Relaxed structures from a DFT study of these cases:
- MoO2Cl2 adsorbed on a full inhibitor layer of butanethiol (bound by BuSH + F* → C4H9S* + HF; 4.2 per nm²) on amorphous HfO2 with 6.7 F per nm²
- the reaction [C4H9S]* + MoO2Cl2 → Cl* + [C4H9S]MoO2Cl at a full inhibitor layer of butanethiol (bound by BuSH + F* → C4H9S* + HF; 4.2 per nm²) on amorphous HfO2 with 6.7 F per nm²
- the reaction MoO2Cl2 → MoO2Cl* + Cl* at a full inhibitor layer of butanethiol (bound by BuSH + F* → C4H9S* + HF; 4.2 per nm²) on amorphous HfO2 with 6.7 F per nm²
- MoO2Cl2 adsorbed on a full inhibitor layer of butanethiol (bound by BuSH + F* → C4H9S* + HF; 4.2 per nm²), less one molecule per cell, on amorphous HfO2 with 6.7 F per nm²
- the reaction [C4H9S]* + MoO2Cl2 → Cl* + [C4H9S]MoO2Cl at a full inhibitor layer of butanethiol (bound by BuSH + F* → C4H9S* + HF; 4.2 per nm²), less one molecule per cell, on amorphous HfO2 with 6.7 F per nm²
- the reaction MoO2Cl2 → MoO2Cl* + Cl* at a full inhibitor layer of butanethiol (bound by BuSH + F* → C4H9S* + HF; 4.2 per nm²), less one molecule per cell, on amorphous HfO2 with 6.7 F per nm²

They can include metastable forms and reference structures, such as a clean host or a free molecule. Learned potentials proposed many of the starting structures, and made any amorphous part.

A slab (C16Cl2F4H42Hf28MoO57S4), relaxed in r2SCAN+rVV10 with the first 49 atoms held:
154
Lattice="11.0452 0 0 -0.3012 10.8186 0 0 0 30" pbc="T T F"
H 3.936 6.808 6
O 4.147 7.473 6.655
H 0.503 1.544 7.021
H 2.618 3.776 7.005
O 1.034 0.885 7.479
O 1.971 3.436 7.627
H 6.892 8.544 7.691
O 1.544 9.102 7.87
O 9.528 8.735 8.066
Hf 3.057 7.979 8.209
H 4.377 10.627 8.22
O 2.018 6.307 8.3
O 4.565 9.685 8.312
O 6.901 8.257 8.61
Hf -0.088 9.996 8.559
O 10.165 4.413 8.75
Hf 2.333 1.742 8.914
O 4.261 1.958 8.916
Hf 1.026 4.792 8.981
H 6.879 6.044 8.958
O 9.872 0.572 9.287
O 6.962 5.309 9.578
O 7.571 2.533 9.751
Hf 8.725 8.243 9.782
O 1.72 0.124 9.932
Hf 5.617 9.168 10.042
O 1.548 3.061 10.13
Hf 8.717 4.309 10.109
O 3.958 7.954 10.117
Hf 5.618 2.347 10.356
O 9.403 6.454 10.389
O 10.53 9.066 10.431
O 5.564 0.263 10.567
Hf 8.797 1.012 10.78
O 7.66 9.826 10.836
O 0.983 5.385 10.872
O 5.046 4.194 10.951
O 6.887 7.56 10.973
O 9.74 2.813 11.216
Hf 6.206 5.764 11.69
O 1.466 8.172 11.661
Hf 0.733 10.249 11.7
Hf -0.152 6.857 11.828
Hf 0.517 3.438 11.92
O 7.726 4.499 11.956
O 4.279 2.079 12.061
O 6.846 1.814 12.203
Hf 3.387 7.977 12.179
O 5.192 9.052 12.168
O 9.969 0.185 12.251
O 1.008 1.5 12.353
O 4.176 6.149 12.357
O 10.279 5.039 12.601
O 2.808 10.204 12.585
Hf 5.123 0.312 12.687
Hf 7.364 8.701 12.741
Hf 4.04 3.957 12.815
O 9.395 8.115 12.798
O 2.055 4.119 13.187
O 6.827 6.851 13.411
O 6.656 10.435 13.533
Hf 7.385 3.175 13.601
O 5.786 4.389 13.628
O 0.424 9.909 13.707
O 0.404 6.841 13.901
Hf 10.757 1.072 13.976
O -0.039 3.146 14.202
O 2.985 8.114 14.247
O 8.836 1.792 14.282
O 3.808 2.794 14.584
Hf 10.3 5.118 14.579
O 4.413 0.201 14.656
Hf 10.134 8.619 14.734
Hf 2.22 10.106 14.746
O 8.301 4.741 14.797
O 7.891 8.687 14.926
Hf 7.884 0.224 15.148
O 1.53 1.194 15.063
O 6.476 1.887 15.052
Hf 1.913 3.271 15.097
Hf 7.539 6.634 15.272
O 9.579 10.527 15.334
O 3.383 5.354 15.385
Hf 1.888 6.857 15.367
O 9.528 6.822 15.592
O 0.873 5.015 15.803
O 0.891 8.605 15.806
F 5.493 7.087 15.852
Hf 4.71 1.708 16.052
F 5.368 3.686 16.581
H 9.735 2.542 16.811
F 2.849 2.838 16.885
Hf 4.595 5.526 16.875
H 7.948 3.745 17.085
S 3.159 10.487 17.134
S 6.851 0.334 17.419
H 0.268 3.108 17.395
H 5.584 8.957 17.546
C 10.445 2.489 17.644
H 0.112 10.314 17.631
H 10.778 1.455 17.72
S 7.08 5.879 17.721
S 2.901 7.201 17.797
C 7.85 4.251 18.046
H 7.264 8.974 18.132
H 9.85 5.038 18.217
C 6.304 9.494 18.165
H 2.069 1.131 18.408
H 0.944 9.007 18.426
C 2.299 0.067 18.484
O 4.713 2.113 18.518
H 0.7 6.637 18.521
C 0.718 10.072 18.509
H 7.141 3.684 18.65
H 1.735 5.201 18.584
F 4.145 4.65 18.659
C 9.177 4.373 18.774
C 1.684 6.265 18.821
C 9.83 2.999 18.941
H 8.997 10.23 18.922
H 9.083 2.284 19.306
H 2.558 10.726 19.411
H 9.608 8.673 19.495
C 5.798 9.619 19.591
H 4.808 10.085 19.566
H 10.61 3.057 19.705
H 9.007 4.84 19.748
H 5.12 7.578 19.706
C 9.573 9.745 19.716
C -0.073 10.337 19.787
Mo 4.207 2.907 19.95
H 0.162 0.599 19.964
O 2.539 3.104 19.978
H 6.448 10.299 20.152
C 1.935 6.527 20.294
C 5.716 8.274 20.306
H 6.717 7.833 20.374
H 1.979 7.609 20.466
H 2.918 6.13 20.57
H 0.475 9.925 20.642
H 9.025 9.875 20.651
H 0.774 4.841 20.95
H -0.115 6.357 20.917
Cl 5.566 4.405 21.058
C 0.853 5.91 21.172
Cl 4.482 1.3 21.523
H 4.089 8.808 21.633
C 5.103 8.402 21.693
H 5.047 7.434 22.195
H 5.688 9.076 22.324
C 1.144 6.11 22.653
H 2.088 5.637 22.93
H 1.223 7.173 22.896
H 0.358 5.682 23.278

A slab (C16F4H42Hf28O55S4), relaxed in r2SCAN+rVV10 with the first 49 atoms held:
149
Lattice="11.0452 0 0 -0.3012 10.8186 0 0 0 30" pbc="T T F"
H 3.936 6.808 6
O 4.147 7.473 6.655
H 0.503 1.544 7.021
H 2.618 3.776 7.005
O 1.034 0.885 7.479
O 1.971 3.436 7.627
H 6.892 8.544 7.691
O 1.544 9.102 7.87
O 9.528 8.735 8.066
Hf 3.057 7.979 8.209
H 4.377 10.627 8.22
O 2.018 6.307 8.3
O 4.565 9.685 8.312
O 6.901 8.257 8.61
Hf -0.088 9.996 8.559
O 10.165 4.413 8.75
Hf 2.333 1.742 8.914
O 4.261 1.958 8.916
Hf 1.026 4.792 8.981
H 6.879 6.044 8.958
O 9.872 0.572 9.287
O 6.962 5.309 9.578
O 7.571 2.533 9.751
Hf 8.725 8.243 9.782
O 1.72 0.124 9.932
Hf 5.617 9.168 10.042
O 1.548 3.061 10.13
Hf 8.717 4.309 10.109
O 3.958 7.954 10.117
Hf 5.618 2.347 10.356
O 9.403 6.454 10.389
O 10.53 9.066 10.431
O 5.564 0.263 10.567
Hf 8.797 1.012 10.78
O 7.66 9.826 10.836
O 0.983 5.385 10.872
O 5.046 4.194 10.951
O 6.887 7.56 10.973
O 9.74 2.813 11.216
Hf 6.206 5.764 11.69
O 1.466 8.172 11.661
Hf 0.733 10.249 11.7
Hf -0.152 6.857 11.828
Hf 0.517 3.438 11.92
O 7.726 4.499 11.956
O 4.279 2.079 12.061
O 6.846 1.814 12.203
Hf 3.387 7.977 12.179
O 5.192 9.052 12.168
O 9.972 0.194 12.254
O 1.009 1.505 12.358
O 4.174 6.147 12.353
O 10.276 5.039 12.603
O 2.797 10.194 12.584
Hf 5.135 0.312 12.676
Hf 7.365 8.696 12.747
Hf 4.031 3.964 12.796
O 9.39 8.117 12.804
O 2.047 4.14 13.197
O 6.82 6.848 13.414
O 6.669 10.439 13.527
Hf 7.386 3.181 13.593
O 5.776 4.385 13.619
O 0.417 9.907 13.712
O 0.391 6.843 13.915
Hf 10.767 1.076 13.987
O -0.033 3.151 14.221
O 8.837 1.793 14.295
O 2.982 8.089 14.251
O 3.795 2.794 14.54
O 4.411 0.144 14.636
Hf 10.277 5.126 14.585
Hf 10.126 8.604 14.745
O 8.278 4.738 14.812
Hf 2.201 10.085 14.755
O 7.866 8.682 14.941
O 6.45 1.876 14.974
O 1.543 1.195 15.063
Hf 1.92 3.312 15.117
Hf 7.878 0.234 15.15
Hf 7.493 6.628 15.29
O 9.568 10.522 15.339
Hf 1.906 6.831 15.386
O 3.323 5.246 15.488
O 9.496 6.821 15.601
O 0.831 5.024 15.827
O 0.892 8.598 15.811
Hf 4.681 1.686 15.946
F 5.462 6.984 15.88
F 5.377 3.534 16.742
H 9.625 2.504 16.883
F 2.916 2.762 16.883
Hf 4.562 5.403 17.013
H 7.877 3.712 17.237
S 3.157 10.552 17.167
H 0.183 3.138 17.281
S 6.789 0.491 17.421
C 10.407 2.515 17.649
H 0.127 10.384 17.644
H 5.489 9.136 17.667
H 10.773 1.495 17.756
S 7.045 5.883 17.765
S 2.934 7.253 17.769
H 9.848 5.089 18.123
C 7.847 4.288 18.162
H 7.188 9.141 18.186
C 6.242 9.683 18.236
H 2.07 1.233 18.42
H 0.985 9.093 18.432
C 2.299 0.17 18.51
H 0.712 6.79 18.52
C 0.732 10.152 18.526
H 1.716 5.331 18.64
F 4.047 4.661 18.711
C 9.227 4.458 18.771
C 1.689 6.405 18.829
H 7.179 3.769 18.852
H 9.005 10.187 18.923
C 9.903 3.097 18.962
H 2.858 0.023 19.438
H 9.196 2.403 19.432
H 9.683 8.656 19.488
H 10.744 3.203 19.654
H 9.138 4.981 19.727
C 9.598 9.723 19.717
C 5.793 9.863 19.675
H 4.85 10.421 19.679
H 4.931 7.901 19.792
C -0.077 10.379 19.798
H 0.106 0.635 19.979
H 6.523 10.479 20.213
C 1.957 6.717 20.29
H 2.015 7.804 20.423
H 6.564 7.995 20.418
C 5.606 8.527 20.384
H 2.935 6.311 20.565
H 9.039 9.823 20.65
H 0.483 9.987 20.656
H -0.098 6.547 20.901
H 0.823 5.062 21.065
C 0.877 6.148 21.203
C 5.048 8.693 21.791
H 4.08 9.202 21.766
H 4.903 7.729 22.281
H 5.717 9.29 22.415
C 1.138 6.472 22.667
H 1.172 7.553 22.825
H 2.096 6.061 22.993
H 0.36 6.064 23.315

A slab (C16F4H42Hf28O55S4), relaxed in r2SCAN+rVV10 with the first 49 atoms held:
149
Lattice="11.0452 0 0 -0.3012 10.8186 0 0 0 30" pbc="T T F"
H 3.936 6.808 6
O 4.147 7.473 6.655
H 0.503 1.544 7.021
H 2.618 3.776 7.005
O 1.034 0.885 7.479
O 1.971 3.436 7.627
H 6.892 8.544 7.691
O 1.544 9.102 7.87
O 9.528 8.735 8.066
Hf 3.057 7.979 8.209
H 4.377 10.627 8.22
O 2.018 6.307 8.3
O 4.565 9.685 8.312
O 6.901 8.257 8.61
Hf -0.088 9.996 8.559
O 10.165 4.413 8.75
Hf 2.333 1.742 8.914
O 4.261 1.958 8.916
Hf 1.026 4.792 8.981
H 6.879 6.044 8.958
O 9.872 0.572 9.287
O 6.962 5.309 9.578
O 7.571 2.533 9.751
Hf 8.725 8.243 9.782
O 1.72 0.124 9.932
Hf 5.617 9.168 10.042
O 1.548 3.061 10.13
Hf 8.717 4.309 10.109
O 3.958 7.954 10.117
Hf 5.618 2.347 10.356
O 9.403 6.454 10.389
O 10.53 9.066 10.431
O 5.564 0.263 10.567
Hf 8.797 1.012 10.78
O 7.66 9.826 10.836
O 0.983 5.385 10.872
O 5.046 4.194 10.951
O 6.887 7.56 10.973
O 9.74 2.813 11.216
Hf 6.206 5.764 11.69
O 1.466 8.172 11.661
Hf 0.733 10.249 11.7
Hf -0.152 6.857 11.828
Hf 0.517 3.438 11.92
O 7.726 4.499 11.956
O 4.279 2.079 12.061
O 6.846 1.814 12.203
Hf 3.387 7.977 12.179
O 5.192 9.052 12.168
O 9.974 0.193 12.253
O 1.01 1.505 12.357
O 4.175 6.148 12.352
O 10.276 5.04 12.604
O 2.799 10.191 12.583
Hf 5.143 0.315 12.674
Hf 7.367 8.695 12.746
Hf 4.029 3.966 12.793
O 9.392 8.12 12.804
O 2.045 4.145 13.192
O 6.824 6.848 13.413
O 6.673 10.438 13.525
Hf 7.381 3.18 13.597
O 5.774 4.386 13.616
O 0.42 9.906 13.714
O 0.39 6.846 13.92
Hf 10.768 1.075 13.986
O -0.033 3.151 14.216
O 8.835 1.79 14.287
O 2.975 8.089 14.255
O 3.79 2.797 14.534
O 4.414 0.151 14.626
Hf 10.271 5.126 14.587
Hf 10.127 8.607 14.748
Hf 2.214 10.082 14.749
O 8.271 4.738 14.82
O 7.866 8.685 14.943
O 6.444 1.871 14.973
O 1.549 1.194 15.063
Hf 1.917 3.32 15.112
Hf 7.877 0.235 15.151
Hf 7.49 6.63 15.291
O 9.568 10.524 15.341
Hf 1.895 6.833 15.397
O 3.309 5.25 15.479
O 9.493 6.822 15.602
O 0.821 5.022 15.829
F 5.449 6.98 15.849
O 0.885 8.606 15.824
Hf 4.665 1.686 15.942
H 9.507 2.77 16.733
F 5.38 3.556 16.686
F 2.912 2.768 16.878
Hf 4.558 5.411 17
S 3.11 10.568 17.199
H 0.133 3.003 17.267
H 7.745 3.728 17.307
S 6.771 0.543 17.405
H 1.248 0.702 17.499
H 10.373 1.444 17.493
C 10.228 2.523 17.519
S 7.02 5.945 17.787
S 2.905 7.208 17.802
H 7.144 9.152 18.077
C 1.964 0.268 18.194
C 7.762 4.33 18.215
H 9.795 5.057 18.156
H 0.801 9.133 18.239
H 5.388 9.388 18.215
C 6.362 9.837 18.416
H 1.66 5.225 18.473
H 0.718 6.719 18.623
F 4.102 4.619 18.694
C 9.163 4.425 18.792
C 1.692 6.259 18.819
H 2.302 1.058 18.868
C 9.762 3.019 18.883
H 7.082 3.861 18.929
C 1.058 9.919 18.955
H 10.105 10.719 19.068
H 9.01 2.334 19.29
H 10.604 3.009 19.581
H 1.809 9.496 19.631
C -0.184 10.312 19.749
H 9.124 4.903 19.775
H 9.956 8.342 19.809
H 4.828 7.874 19.856
C 6.546 10.162 19.891
H 7.504 10.677 20.019
H 6.069 0.052 20.199
C 2.038 6.33 20.294
H 3.027 5.895 20.448
H 7.245 8.199 20.431
H 0.363 0.299 20.451
C 10.276 9.125 20.503
H 2.093 7.378 20.607
H 0.966 4.546 20.826
C 5.13 8.256 20.832
C 6.499 8.921 20.782
H 0.013 6.014 20.951
C 1.006 5.594 21.142
H 9.41 9.41 21.103
H -0.028 8.686 21.176
H 4.364 8.964 21.159
H 5.127 7.412 21.525
H 6.801 9.212 21.793
C 1.323 5.673 22.629
H 2.299 5.233 22.843
H 1.348 6.712 22.967
H 0.578 5.145 23.226

A slab (C16F4H42Hf28O55S4), relaxed in r2SCAN+rVV10 with the first 49 atoms held:
149
Lattice="11.0452 0 0 -0.3012 10.8186 0 0 0 30" pbc="T T F"
H 3.936 6.808 6
O 4.147 7.473 6.655
H 0.503 1.544 7.021
H 2.618 3.776 7.005
O 1.034 0.885 7.479
O 1.971 3.436 7.627
H 6.892 8.544 7.691
O 1.544 9.102 7.87
O 9.528 8.735 8.066
Hf 3.057 7.979 8.209
H 4.377 10.627 8.22
O 2.018 6.307 8.3
O 4.565 9.685 8.312
O 6.901 8.257 8.61
Hf -0.088 9.996 8.559
O 10.165 4.413 8.75
Hf 2.333 1.742 8.914
O 4.261 1.958 8.916
Hf 1.026 4.792 8.981
H 6.879 6.044 8.958
O 9.872 0.572 9.287
O 6.962 5.309 9.578
O 7.571 2.533 9.751
Hf 8.725 8.243 9.782
O 1.72 0.124 9.932
Hf 5.617 9.168 10.042
O 1.548 3.061 10.13
Hf 8.717 4.309 10.109
O 3.958 7.954 10.117
Hf 5.618 2.347 10.356
O 9.403 6.454 10.389
O 10.53 9.066 10.431
O 5.564 0.263 10.567
Hf 8.797 1.012 10.78
O 7.66 9.826 10.836
O 0.983 5.385 10.872
O 5.046 4.194 10.951
O 6.887 7.56 10.973
O 9.74 2.813 11.216
Hf 6.206 5.764 11.69
O 1.466 8.172 11.661
Hf 0.733 10.249 11.7
Hf -0.152 6.857 11.828
Hf 0.517 3.438 11.92
O 7.726 4.499 11.956
O 4.279 2.079 12.061
O 6.846 1.814 12.203
Hf 3.387 7.977 12.179
O 5.192 9.052 12.168
O 9.975 0.195 12.252
O 1.011 1.505 12.357
O 4.173 6.147 12.352
O 10.278 5.039 12.604
O 2.8 10.189 12.58
Hf 5.149 0.317 12.669
Hf 7.366 8.695 12.748
Hf 4.028 3.964 12.793
O 9.389 8.116 12.803
O 2.045 4.143 13.201
O 6.816 6.849 13.416
O 6.674 10.442 13.526
Hf 7.383 3.185 13.597
O 5.773 4.389 13.613
O 0.418 9.904 13.71
O 0.39 6.845 13.923
Hf 10.771 1.075 13.987
O -0.032 3.15 14.222
O 8.836 1.795 14.286
O 2.97 8.083 14.254
O 3.794 2.81 14.547
O 4.418 0.172 14.613
Hf 10.274 5.126 14.587
Hf 10.125 8.609 14.747
Hf 2.22 10.084 14.733
O 8.275 4.739 14.812
O 7.865 8.684 14.94
O 6.449 1.89 14.986
O 1.552 1.192 15.061
Hf 1.917 3.315 15.123
Hf 7.879 0.242 15.15
Hf 7.49 6.631 15.293
O 9.565 10.526 15.335
Hf 1.887 6.84 15.408
O 3.309 5.262 15.519
O 9.492 6.822 15.6
O 0.819 5.019 15.836
O 0.879 8.611 15.825
Hf 4.671 1.69 15.947
F 5.461 7.008 15.897
F 5.348 3.561 16.72
H 9.571 2.499 16.821
F 2.901 2.729 16.89
Hf 4.557 5.435 17.032
S 3.172 10.482 17.136
H 7.806 3.683 17.222
H 0.187 2.86 17.312
S 6.784 0.517 17.414
C 10.303 2.37 17.624
H 10.501 1.302 17.714
S 7.053 5.88 17.766
S 2.866 7.235 17.829
H 5.56 9.141 17.752
H 1 10.001 17.92
H 1.637 0.923 18.001
C 7.815 4.261 18.145
H 9.852 4.97 18.056
H 7.272 9.217 18.225
C 1.735 10.753 18.222
C 6.309 9.73 18.286
H 1.726 5.21 18.566
H 0.692 6.648 18.631
C 9.213 4.38 18.724
F 4.09 4.658 18.728
C 9.819 2.989 18.929
H 7.146 3.766 18.851
C 1.688 6.26 18.86
H 9.07 2.337 19.391
H 10.655 3.054 19.63
H 9.165 4.923 19.672
C 5.89 9.937 19.73
H 4.978 10.543 19.747
C 2.083 10.607 19.693
H 2.634 9.672 19.843
H 4.881 8.049 19.874
H 3.054 0.601 19.996
C 2.015 6.425 20.334
H 0.175 9.795 20.259
H 6.658 10.511 20.259
H 0.577 0.72 20.409
H 6.543 8.002 20.422
C 5.633 8.611 20.439
H 3.052 6.123 20.504
H 1.938 7.483 20.609
C 0.837 10.611 20.573
H 1.202 4.537 20.941
H 0.048 5.858 21
C 1.089 5.592 21.212
C 5.159 8.807 21.872
H 4.246 9.408 21.899
C 1.173 10.464 22.051
H 1.706 9.528 22.238
H 2.118 0.461 22.388
H 4.944 7.853 22.357
H 5.911 9.325 22.471
C 1.378 5.777 22.695
H 0.277 10.469 22.674
H 2.413 5.513 22.924
H 1.227 6.816 22.997
H 0.728 5.154 23.311

A slab (C16Cl2F4H42Hf28MoO57S4), relaxed in r2SCAN+rVV10 with the first 49 atoms held:
154
Lattice="11.0452 0 0 -0.3012 10.8186 0 0 0 30" pbc="T T F"
H 3.936 6.808 6
O 4.147 7.473 6.655
H 0.503 1.544 7.021
H 2.618 3.776 7.005
O 1.034 0.885 7.479
O 1.971 3.436 7.627
H 6.892 8.544 7.691
O 1.544 9.102 7.87
O 9.528 8.735 8.066
Hf 3.057 7.979 8.209
H 4.377 10.627 8.22
O 2.018 6.307 8.3
O 4.565 9.685 8.312
O 6.901 8.257 8.61
Hf -0.088 9.996 8.559
O 10.165 4.413 8.75
Hf 2.333 1.742 8.914
O 4.261 1.958 8.916
Hf 1.026 4.792 8.981
H 6.879 6.044 8.958
O 9.872 0.572 9.287
O 6.962 5.309 9.578
O 7.571 2.533 9.751
Hf 8.725 8.243 9.782
O 1.72 0.124 9.932
Hf 5.617 9.168 10.042
O 1.548 3.061 10.13
Hf 8.717 4.309 10.109
O 3.958 7.954 10.117
Hf 5.618 2.347 10.356
O 9.403 6.454 10.389
O 10.53 9.066 10.431
O 5.564 0.263 10.567
Hf 8.797 1.012 10.78
O 7.66 9.826 10.836
O 0.983 5.385 10.872
O 5.046 4.194 10.951
O 6.887 7.56 10.973
O 9.74 2.813 11.216
Hf 6.206 5.764 11.69
O 1.466 8.172 11.661
Hf 0.733 10.249 11.7
Hf -0.152 6.857 11.828
Hf 0.517 3.438 11.92
O 7.726 4.499 11.956
O 4.279 2.079 12.061
O 6.846 1.814 12.203
Hf 3.387 7.977 12.179
O 5.192 9.052 12.168
O 9.982 0.19 12.247
O 4.18 6.138 12.346
O 1.014 1.506 12.362
O 10.28 5.043 12.581
O 2.803 10.204 12.555
Hf 5.147 0.3 12.654
Hf 4.053 3.968 12.814
O 9.389 8.126 12.774
Hf 7.366 8.695 12.758
O 2.066 4.054 13.206
O 6.817 6.841 13.461
O 6.671 10.444 13.521
Hf 7.434 3.168 13.583
O 5.801 4.33 13.569
O 0.433 9.935 13.717
O 0.364 6.88 13.909
Hf 10.775 1.079 13.983
O -0.07 3.162 14.192
O 2.929 8.15 14.23
O 8.844 1.731 14.26
O 4.417 0.143 14.603
Hf 10.248 5.151 14.556
Hf 10.112 8.602 14.726
Hf 2.216 10.075 14.749
O 8.301 4.699 14.793
O 3.846 2.915 14.854
O 7.91 8.73 14.901
O 6.51 1.868 15.004
O 1.551 1.267 15.115
Hf 1.857 3.334 15.115
Hf 7.935 0.149 15.158
O 3.346 5.47 15.201
Hf 7.41 6.583 15.348
Hf 1.855 6.869 15.398
O 9.618 10.523 15.359
O 9.433 6.82 15.553
O 0.799 5.052 15.776
O 0.878 8.647 15.823
Hf 4.836 1.562 15.966
F 6.153 5.019 16.093
Cl 5.364 7.668 16.371
H 9.57 2.61 16.742
Hf 4.265 5.025 16.866
F 2.613 3.685 17.095
H 8.511 4.261 17.159
S 3.14 10.527 17.21
S 6.873 0.578 17.408
H 10.498 1.264 17.369
H 0.151 2.895 17.393
F 4.956 3.108 17.377
C 10.273 2.319 17.528
H 1.393 0.826 17.753
S 2.703 6.829 17.874
H 0.72 9.184 18.114
C 8.273 4.505 18.195
S 8.044 6.336 18.19
C 2.08 0.212 18.333
H 7.311 4.019 18.388
H 1.215 5.032 18.48
F 5.263 5.379 18.628
H 5.488 9.637 18.618
C 9.711 2.574 18.919
C 1.447 6.002 18.92
H 0.548 6.624 18.882
C 1.078 9.818 18.929
C 6.28 10.34 18.873
H 10.242 4.66 19.003
H 2.527 0.835 19.111
H 8.824 1.951 19.07
C 9.356 4.04 19.15
H 7.197 9.784 19.082
H 10.207 10.744 19.261
H 1.804 9.225 19.492
H 5.406 1.119 19.7
H 10.443 2.267 19.671
H 9.924 8.288 19.708
C -0.087 10.195 19.839
C 6.205 0.444 20.03
Mo 6.621 6.177 20.145
H 9.042 4.193 20.186
H 7.063 1.082 20.263
H 2.914 5.316 20.335
C 1.97 5.873 20.342
O 5.651 7.538 20.281
H 3.921 9.335 20.286
C 10.312 8.969 20.471
H 0.561 0.06 20.623
H 2.21 6.87 20.729
H 0.773 4.174 20.893
H -0.011 8.411 21.073
H 9.479 9.237 21.124
H 3.312 10.795 21.082
Cl 5.761 4.32 21.218
O 7.886 6.462 21.225
C 4.03 9.973 21.165
C 0.976 5.183 21.27
H 0.019 5.717 21.251
C 5.448 10.516 21.284
H 6.144 9.7 21.5
H 3.758 9.377 22.038
H 5.805 0.387 22.131
H 2.453 4.571 22.734
C 1.499 5.102 22.697
H 1.663 6.101 23.108
H 0.797 4.584 23.351

A slab (C16Cl2F4H42Hf28MoO57S4), relaxed in r2SCAN+rVV10 with the first 49 atoms held:
154
Lattice="11.0452 0 0 -0.3012 10.8186 0 0 0 30" pbc="T T F"
H 3.936 6.808 6
O 4.147 7.473 6.655
H 0.503 1.544 7.021
H 2.618 3.776 7.005
O 1.034 0.885 7.479
O 1.971 3.436 7.627
H 6.892 8.544 7.691
O 1.544 9.102 7.87
O 9.528 8.735 8.066
Hf 3.057 7.979 8.209
H 4.377 10.627 8.22
O 2.018 6.307 8.3
O 4.565 9.685 8.312
O 6.901 8.257 8.61
Hf -0.088 9.996 8.559
O 10.165 4.413 8.75
Hf 2.333 1.742 8.914
O 4.261 1.958 8.916
Hf 1.026 4.792 8.981
H 6.879 6.044 8.958
O 9.872 0.572 9.287
O 6.962 5.309 9.578
O 7.571 2.533 9.751
Hf 8.725 8.243 9.782
O 1.72 0.124 9.932
Hf 5.617 9.168 10.042
O 1.548 3.061 10.13
Hf 8.717 4.309 10.109
O 3.958 7.954 10.117
Hf 5.618 2.347 10.356
O 9.403 6.454 10.389
O 10.53 9.066 10.431
O 5.564 0.263 10.567
Hf 8.797 1.012 10.78
O 7.66 9.826 10.836
O 0.983 5.385 10.872
O 5.046 4.194 10.951
O 6.887 7.56 10.973
O 9.74 2.813 11.216
Hf 6.206 5.764 11.69
O 1.466 8.172 11.661
Hf 0.733 10.249 11.7
Hf -0.152 6.857 11.828
Hf 0.517 3.438 11.92
O 7.726 4.499 11.956
O 4.279 2.079 12.061
O 6.846 1.814 12.203
Hf 3.387 7.977 12.179
O 5.192 9.052 12.168
O 9.977 0.194 12.253
O 1.007 1.507 12.357
O 4.162 6.151 12.354
O 10.256 5.054 12.6
O 2.794 10.208 12.595
Hf 5.139 0.315 12.689
Hf 4.022 3.963 12.774
O 9.414 8.113 12.83
Hf 7.372 8.685 12.758
O 2.034 4.154 13.198
O 6.835 6.844 13.411
O 6.673 10.428 13.527
Hf 7.372 3.179 13.584
O 5.764 4.371 13.572
O 0.419 9.907 13.728
Hf 10.755 1.077 13.983
O 0.432 6.791 13.963
O -0.026 3.177 14.183
O 2.989 8.124 14.248
O 8.84 1.795 14.285
O 3.775 2.794 14.516
Hf 10.209 5.113 14.577
O 4.406 0.152 14.658
O 8.246 4.738 14.803
Hf 10.113 8.597 14.779
Hf 2.195 10.147 14.784
O 6.435 1.85 14.901
O 1.558 1.214 15.043
O 7.843 8.666 14.957
Hf 1.92 3.306 15.087
Hf 7.872 0.243 15.152
Hf 7.435 6.599 15.327
O 9.557 10.518 15.332
Hf 1.956 6.93 15.394
O 3.077 5.192 15.548
F 5.371 6.413 15.626
O 9.473 6.802 15.594
Hf 4.714 1.728 15.942
O 0.89 8.627 15.86
O 0.648 4.971 16.034
F 5.471 3.624 16.559
F 3.038 2.908 16.889
Hf 4.337 5.235 17.186
S 3.072 10.761 17.245
Cl 10.609 2.698 17.287
S 6.781 0.632 17.397
S 3.502 7.617 17.471
H 0.253 0.163 17.601
S 6.721 6.271 17.826
H 5.534 9.282 17.841
Mo 0.535 4.741 18.047
O 2.206 5.157 18.075
H 7.255 9.358 18.238
H 8.465 3.773 18.31
O 10.657 6.125 18.296
H 0.689 9.566 18.292
C 6.304 9.883 18.327
H 2.033 1.617 18.352
C 2.172 0.546 18.483
C 0.542 10.634 18.453
H 6.764 3.52 18.606
H 1.462 7.647 18.751
F 4.488 4.447 18.942
H 8.847 10.758 18.926
C 7.671 3.936 19.042
C 2.503 7.855 18.995
C 7.495 5.43 19.249
H 2.588 8.927 19.185
H 2.666 0.4 19.448
H 8.445 5.927 19.456
H 9.473 9.191 19.462
C 9.436 10.26 19.7
C 0.085 0.037 19.755
C 5.96 10.126 19.785
H 4.914 10.447 19.857
H 0.018 1.108 19.966
H 8.417 2.223 20.091
H 6.813 5.636 20.077
H 2.919 6.006 20.052
H 5.718 8.018 20.103
H 6.866 0.127 20.187
Cl 0.46 3.837 20.159
C 2.922 7.082 20.233
C 7.969 3.191 20.344
H 3.943 7.344 20.515
H 5.972 2.403 20.626
H 7.258 8.639 20.628
C 6.187 8.865 20.612
H 0.355 10.411 20.579
H 8.907 10.377 20.648
H 8.725 3.73 20.922
H 0.947 7.156 21.083
C 6.719 2.969 21.188
C 1.973 7.401 21.386
H 6.25 3.912 21.478
H 1.985 8.48 21.582
C 5.661 8.996 22.033
H 4.584 9.187 22.038
H 6.949 2.418 22.102
H 2.284 5.56 22.478
H 5.841 8.09 22.614
H 6.142 9.828 22.553
C 2.33 6.637 22.652
H 3.343 6.879 22.981
H 1.646 6.876 23.469
